DFT results

Q: What does rev-vdW-DF2 give for NiSi (Pmmn) (+3.38% shear strain between [001] and [010])?
A: The lowest optical phonon at the zone centre (negative if imaginary) is 178.4 cm⁻¹.

Q: What does r²SCAN give for AlB4N5 (Imm2)?
A: The lowest optical phonon at the zone centre (negative if imaginary) is 307.1 cm⁻¹, the mean lattice thermal conductivity at 300 K is 189.2 W/(m K) and the mean lattice thermal conductivity at 300 K with a single isotope of each element is 216.3 W/(m K).

Q: What does rVV10 give for ReS3TaTe (P3m1)?
A: The lowest optical phonon at the zone centre (negative if imaginary) is 24.48 cm⁻¹.

Task: estimate the r²SCAN result for MgCd2S3 (P-3m1).
Answer: lowest optical phonon at the zone centre (negative if imaginary) 77.86 cm⁻¹, mean lattice thermal conductivity at 300 K 2.262 W/(m K), lattice thermal conductivity across the c axis at 300 K 2.351 W/(m K), lattice thermal conductivity along the c axis at 300 K 2.086 W/(m K) and mean lattice thermal conductivity at 300 K with a single isotope of each element 2.273 W/(m K)

Q: What does GGA-PBEsol give for NZr4 (Cmmm)?
A: The lowest optical phonon at the zone centre (negative if imaginary) is 34.47 cm⁻¹.

Task: estimate the N12 result for CdHgSeTe (Pm) (+1.6% uniaxial strain along [001], other dimensions held).
Answer: lowest optical phonon at the zone centre (negative if imaginary) 24.60 cm⁻¹

Q: What does HSE give for Ag2Hf (P4/nmm) (at 2.5 GPa)?
A: The lowest optical phonon at the zone centre (negative if imaginary) is 66.49 cm⁻¹.

Task: estimate the PET-MAD-S 1.6+D3(BJ) (machine-learned potential) result for BiPSTe2 (P2/m).
Answer: lowest optical phonon at the zone centre (negative if imaginary) -87.82 cm⁻¹

Q: What does GGA-PBEsol give for CoTa2W2 (I4/mmm) (remark: not the ground state)?
A: The lowest optical phonon at the zone centre (negative if imaginary) is 93.34 cm⁻¹.

Task: estimate the GGA-PBEsol result for C2Ge5Si3 (R3m).
Answer: lowest optical phonon at the zone centre (negative if imaginary) 53.46 cm⁻¹

Task: estimate the GGA-PBEsol result for MgO3Zn2 (P3m1).
Answer: lowest optical phonon at the zone centre (negative if imaginary) 82.95 cm⁻¹, mean lattice thermal conductivity at 300 K 34.69 W/(m K), lattice thermal conductivity across the c axis at 300 K 38.15 W/(m K), lattice thermal conductivity along the c axis at 300 K 27.77 W/(m K) and mean lattice thermal conductivity at 300 K with a single isotope of each element 37.40 W/(m K)

Task: estimate the HSE result for InSn2 (Fmmm).
Answer: lowest optical phonon at the zone centre (negative if imaginary) 39.16 cm⁻¹

Q: What does r²SCAN give for AlMgYZn2 (I-4m2) (on the lattice of MgYZn2In)?
A: The lowest optical phonon at the zone centre (negative if imaginary) is 94.44 cm⁻¹.

Q: What does HSE give for AlSb (-1.2% biaxial strain in the (001) plane)?
A: The lowest optical phonon at the zone centre (negative if imaginary) is 324.1 cm⁻¹.

Task: estimate the PET-OMAD-S (machine-learned potential) result for PdTe5 (P2/m) (+1.8% shear strain between [100] and [010]).
Answer: lowest optical phonon at the zone centre (negative if imaginary) 61.92 cm⁻¹

Q: What does GGA-PBEsol give for Cd5S3SeTe2Zn (Cm) (-3% biaxial strain in the (010) plane)?
A: The lowest optical phonon at the zone centre (negative if imaginary) is 29.33 cm⁻¹.